compound; symmetry; case; method; remark; result
α-cristobalite SiO2(101) with 4.9 Si-H per nm²; -; etch step (*O)3SiH + HCl(g) → (*O)3SiCl + H2(g) (HCl replacing H), 1.63 nm² slab model; HSE06-D3(BJ)//r2SCAN+rVV10 with a CCSD(T) cluster correction; not checked against measurements; "pre-reaction adsorption energy (negative = favorable) -0.23 eV; ΣE(isolated products) − ΣE(isolated reactants) -0.90 eV; reaction energy ΔEr (free reactants to adsorbed products, desorption excluded) -0.97 eV; E_des of the gaseous product 0.07 eV"
hexagonal wurtzite Al0.75Sc0.25N with a cation-site Zn fraction of 2.08% and an anion-site O fraction of 2.08%; -; relaxed lattice parameters and positions (zero stress), one Al35Sc12ZnN47O SQS, no configurational averaging; r2SCAN+rVV10; -; "mean Z*⊥(Al), perpendicular to c 2.61 e; average Born effective charge of Al, ∥ c 2.73 e; mean Z*⊥(Sc), perpendicular to c 3.02 e; average Born effective charge of Sc, ∥ c 3.24 e; mean Z*⊥(Zn), perpendicular to c 1.77 e; average Born effective charge of Zn, ∥ c 1.96 e"
wurtzite AlN with Y on 16.7% of the cation sites; -; (0001) film at +2% biaxial strain, one quasi-random Al40Y8N48 cell, uniform polarization reversal through the layered hexagonal structure; PBEsol; "the same calculation in r2SCAN+rVV10 missed its lab check; real films switch at far lower fields"; "ideal coercive field from the steepest point of the switching energy profile, forward 22.4 MV/cm; backward intrinsic coercive field (maximum-slope estimate from the switching path) 22.4 MV/cm"
one chromium atom on an unsupported 1T-PtS2 monolayer with two sulfur vacancies, one on each side, at the closest possible distance; -; -; r2SCAN+rVV10; "this method missed its lab check; the empty opening is metastable; a lower state that displaces an atom of the sheet isn't counted"; "depth of the deepest binding site below the free-atom energy (positive if bound) 3.65 eV; ΔE at the most stable site vs. bulk Cr 0.10 eV; energy change from an adatom on the pristine sheet to the most stable site -1.74 eV"
single gas-phase pair of neutral Ar and I atoms; -; ΔE = E_pair − ΣE_atom, lowest electronic state identified; scalar-relativistic Hartree-Fock; not checked against measurements; "interaction potential at an internuclear distance of 0.6 Å 1009.4 eV; interaction potential at an internuclear distance of 0.7 Å 609.9 eV; interaction potential at an internuclear distance of 0.8 Å 391.7 eV; interaction potential at an internuclear distance of 0.9 Å 264.7 eV; interaction potential at an internuclear distance of 1 Å 183.7 eV; interaction potential at an internuclear distance of 1.1 Å 129.1 eV"
the reaction CH2NH2* → CHNH2* + H* on Si-terminated IrSi(011) (axes b < a < c); -; -; rev-vdW-DF2; -; "transition-state C–H bond length for the bond being broken 1.33 Å; TS imaginary mode frequency with a frozen slab (absolute value) 139 cm^-1; transition-state net Bader charge of the adsorbate -0.44 e; ZPVE correction to the forward barrier height -0.18 eV"
Al6Re; Cmcm; Re on Al's site, the 8g Al site; PBEsol + defect scattering theory; "not checked against measurements; only the initial slope, as a whole at.% may add far less"; direction-averaged residual resistivity per atomic percent in the dilute limit 110 μΩ cm per at.%
amorphous In-Ga-Zn oxide (In:Ga:Zn = 1:1:2); -; O atom (neighbours Ga at 1.84 Å (which has 4 O), Zn at 2.06 Å (5 O), Zn at 2.08 Å (5 O), Zn at 2.15 Å (4 O)), defect-free, quenched sample 3, 1 eV broadening, energy scale calibrated to ZnO's measured peak; r2SCAN with a full core hole; "not checked against measurements; a learned potential made the glass"; "maximum cross-section σ_max of the 1st of 2 O K-edge absorption peaks 1.14 Mb; O K-edge XAS peak cross-section (peak 2 of 2) 0.65 Mb"
bare Pt(111) versus amorphous SiO2 with 4.1 OH per nm²; -; "initial uptake of MoCl5 after the inhibitor 3-hexyne (100 Pa; a layer with a one-molecule gap in each cell wherever it stays), precursor at 10 Pa"; transition-state theory on r2SCAN+rVV10 (no better than guessing on published processes); "this method missed its lab check on sticking probabilities; first steps on ideal surfaces, not a film's selectivity; one patch of a glass that a learned potential made; the limits are for a further step that takes 1 s or no time; the slab has a lower form; this approach missed its lab check on selectivity; uptake on Pt(111) is rough; uptake on SiO2 may be too low"; "lower bound on the base-10 logarithm of the uptake rate on Pt(111) relative to SiO2 at 400 °C -2.9; lower bound on the base-10 logarithm of the uptake rate on Pt(111) relative to SiO2 at 550 °C -4.8; upper limit of log10 of the uptake rate on Pt(111) over that on SiO2 at 400 °C 1.8; upper limit of log10 of the uptake rate on Pt(111) over that on SiO2 at 550 °C 2.2"
Zn/Zr co-substituted wurtzite GaN with cation-site fractions of 16.7% Zn and 16.7% Zr; -; (0001) film, εxx = εyy = +2%, single SQS cell (Ga32Zn8Zr8N48), single ferroelectric domain; r2SCAN; not checked against measurements; "elastic constant C11 268 GPa; elastic constant C12 113 GPa; elastic constant C13 103 GPa; elastic constant C33 233 GPa; elastic constant C44 83 GPa"
SiH4 on θ-TaN(0001), clean Ta-terminated slab; -; non-dissociative adsorption, θ = 1.12 nm⁻²; vdW-DF2; "the same calculation in r2SCAN+rVV10 missed its lab check; the surface is metastable, as it has a lower form; at best metastable, as a reacted form is lower in r2SCAN+rVV10"; electronic adsorption energy ΔE_ads, exothermic negative -1.86 eV
Al (aluminum); Fm-3m; (3 1 0) face, 15.8 Å thick slab, stepped cleavage, 6.31 × 7.98 Å surface cell, Al atom 0.54 Å below the topmost atom; r2SCAN; -; "QTAIM atomic charge -0.02 e; shortest Al-Al distance (the lower of its 2 distinct values) 2.723 Å; shortest Al-Al distance (the higher of its 2 distinct values) 2.726 Å"
a free-standing (011) film of 8 cation layers cut from monoclinic (P21/c) Hf0.5Zr0.5O2; -; Hf and Zr in alternate planes, with 3 H2O taken up on each face per 38 Å² cell; r2SCAN+rVV10; not checked against measurements; "diagonal component of the surface stress tensor along the 5.11 Å cell edge (tension positive) 0.17 N/m; surface stress component perpendicular to the 5.11 Å axis (positive in tension) -0.03 N/m; absolute in-plane shear surface stress parallel to the 5.11 Å cell edge 0.27 N/m"
diamond-cubic germanium; Fd-3m; Ir on a lattice site (Ir(Ge)), spin magnetic moments of 0 and 1 μB in charge states +1 and 0, respectively; DD-r2SCAN + one-dimensional multiphonon theory with HSE06 coupling; "from an extrapolated curve; other routes probably dominate; such values missed their lab check badly, and real capture can be far faster"; σp (direct multiphonon, 300 K, q = 0) 4.1e-16 cm²
gas-phase NbBr5 + SiH3 abstraction product complex before separation into NbBr4 and SiH3Br; -; doublet state; PW6B95-D3(BJ)//ωB97X-D3(BJ); not checked against measurements; ΔH(298 K) relative to separated reactants -194.7 kJ mol⁻¹
Ta occupying Ru sites at a symmetric tilt boundary in CsCl-type RuAl (Σ = 5, boundary plane (310), tilt axis [001]); -; solute coverage 3.55 atoms/nm²; PBEsol + Landauer transport; "the same calculation in r2SCAN missed its lab check on pure metals' clean boundaries; may not be converged"; "solute-induced increase in specific grain boundary resistance 0.59 fΩ m²; areal resistance 2.84 fΩ m²; average reflection probability R 78.8 %; areal Landauer conductance 0.2777 ×10¹⁵ S/m²"
nitrogen at the coincidence-lattice interface of copper (111) with the titanium-terminated (111) face of TiN; -; areal solute density 1/0.66 nm⁻², commensurate 4:3 surface cells, θ = 30°, ε(TiN) = -2.4%, -2.4%; RPBE; "the same calculation in r2SCAN missed its lab check; an idealized interface, with no sites tried inside the TiN; the conductor would break within itself first"; Rice-Wang change in work of separation per solute atom, solute on the TiN fracture surface (negative if embrittling) -1.57 eV
reaction MoCl5* + SiH3* → MoCl4* + SiH3Cl* on Si-terminated hexagonal MoSi2(10-11); -; -; harmonic transition-state theory on RPBE//rev-vdW-DF2; "the surface itself rearranges; close to its periodic image, so may depend on the cell's size; only an estimate, as no saddle converged"; "log10 of the forward rate constant in s⁻¹ at 200 °C, per site at unit coverages -0.9; log10 of the forward rate constant in s⁻¹ at 300 °C, per site at unit coverages 1.5; log10 of the forward rate constant in s⁻¹ at 400 °C, per site at unit coverages 3.2; log10(k_rev/s⁻¹) at 300 °C, per site at unit coverages -1.6"
gas-phase reaction Ti(CF3)(NMe2)3 → Ti(CF3)(NMe2)2 + NMe2; -; -; a collision-limit estimate on PBE0-D3(BJ); "not checked against measurements; a species has a lower, rearranged form"; "log10 of the upper limit to the high-pressure-limit rate constant (s⁻¹) at 200 °C -15.9; log10 of the upper limit to the high-pressure-limit rate constant (s⁻¹) at 300 °C -9.4; log10 of the upper limit to the high-pressure-limit rate constant (s⁻¹) at 400 °C -4.9"
V_O centre in the near-interface region of the Al2O3/4H-SiC(0001) system; -; 3.1 Å deep in a-Al2O3 on C-face 4H-SiC (000-1), interface 2, 3 Al neighbours; TASK; "one site in one model; a nearby site is lower; a lower state of another sort isn't counted; the same calculation in HSE06 missed its lab check"; ε(+1/0) − E_VBM, 4H-SiC 1.43 eV
asymmetric 46.4° grain boundary (12 -11 5)/(16 -3 -5) (Σ29) in fcc Cu; -; -; r2SCAN; not checked against measurements; GB energy 0.91 J/m^2
T-phase (P42/nmc) ZrO2 (110) film with 6 layers of metal ions and vacuum on both sides; -; ε∥ = +1.5% (biaxial), both faces clean, symmetry constraints on, (hkl) in the 3.6 × 3.6 × 5.2 Å setting; PBEsol on r2SCAN+rVV10 geometries; not checked against measurements; bulk energy change from the unstrained monoclinic (P21/c) phase to the parent crystal at the slab's strain 105.2 meV per cation
beta-silicon nitride; P63/m; antisite N on the Si sublattice (N(Si)), most favourable atomic arrangement for each defect charge; HSE06; not checked against measurements; "E(+/0) - E_VBM 1.18 eV; rate of change with pressure of ET − EV for the (+1/0) level 35 meV/GPa; pressure coefficient of the depth of the (+1/0) charge transition level below the conduction band edge -21 meV/GPa"
Si-N cleavage in SiH3-NHSiH3 (cluster model of H-rich nitride or polysilazane, etchant: HF2⁻, solvent: water); -; 3 extra explicit H2O, [etchant] = 1 M, associative pathway; r2SCAN-D4/SMD//B3LYP-D4; "this method missed its lab check; the change with temperature is unreliable; ωB97M-V's Si-N barriers are far below those from measured etch rates"; lg(k/s⁻¹) per bond from Eyring theory at 80 °C and c(etchant) = 1 mol/L 5.9